DFT results

formula	symmetry	case	functional	remark	result	lab value
KSb2Se4	P-1	-	r2SCAN+rVV10	-	bulk modulus 21 GPa	-
CoO10P2V2	P2_1/c	-	derived from displacements and Berry phases for the dielectric response (r2SCAN+U)	-	lowest polar vibration 156 cm⁻¹	-
HgLi2SnTe4	I-42m	-	r2SCAN+rVV10, without spin-orbit coupling, over all directions	-	mean electron mass 0.17 m_e	-
Ni2Sn2Sr	P4/nmm	-	r2SCAN+rVV10	-	width of the hyperbolic range of photon energy 0.00 eV; chroma C* 11; lightness L* 76; redness a* 6; yellowness b* 9; least plasma energy over polarisations 3.26 eV	-
NbO7Y3	C222_1	-	r²SCAN	-	volume 13.3 Å³/atom	-
HgTe	F-43m	temperature: 300	Boltzmann equation in the hybrid HSE06	without scattering by electrons	mean lattice thermal conductivity in HSE06 at 300 K 2.47 W/(m K); lattice thermal conductivity in its worst direction at 300 K by the Boltzmann equation in HSE06 2.47 W/(m K); ratio of the best direction's lattice thermal conductivity to the worst's at 300 K by the Boltzmann equation in HSE06 1.00	thermal conductivity = 0.02 W/(cm K), or 2 W/(m K)
LuMoO4	C2/c	-	HSE06, on the structure from r2SCAN+U	-	electronic permittivity 4.79	-
GaO8RbSe2	P321	-	r2SCAN+rVV10	-	volume 15.0 Å³/atom	-
NiAl3	Pnma	-	Meep, on r2SCAN	-	contrast of the mask's dense lines 92.1 %; mask's difference in best focus between two pitches 15.2 nm	-
B2 IrAl	Pm-3m	-	Meep, on r2SCAN	-	wire-grid extinction ratio at 365 nm 26.6 dB; wire-grid transmittance at 365 nm 66 %	-
NOTi2	R-3m	-	r²SCAN	-	net moment 0.00 μB/atom	-
NiRhB	Pnma	(112) surface, no spin	r²SCAN	-	work function 5.04 eV	-